DFT (PBE) predicts that Ti₂ON (P4/mmm, no. 123) has a mass per unit volume of 5.39 g/cm^3, an E_coh of 6.76 eV per atom and a DOS(E_F) of 0.56 per eV per atom.